K3Tb2BiTe6 in C2/m by HSE06 (remark: 4f levels left out) → theoretical band gap including spin-orbit coupling 1.93 eV, theoretical direct band gap with SOC 1.95 eV